Crystal  Symmetry  System  Theory  Result
hexagonal Ba5Ga5Sn  P-6m2  biaxially strained by +2.4% in the (0001) plane  DFT-PBEsol  density of states N(E) averaged over approximately EF ± 0.4 eV 0.435 states/eV per atom; strain energy per atom 7.191 meV per atom; mean in-plane stress (negative in compression) 1.363 GPa
tetragonal Ge6PbSi  I-4  biaxially strained by -0.75% in the (110) plane  GFN1-xTB (tight binding)  calculated energy band gap 0.00 eV
orthorhombic Rb4Sb4TiZr  I222  -  hybrid DFT (HSE06)  calculated energy band gap 0.73 eV
orthorhombic GeIrTi  Pnma  -  MACE-MPA-0 (machine-learned potential)  mean atomic volume 15.5 A^3/atom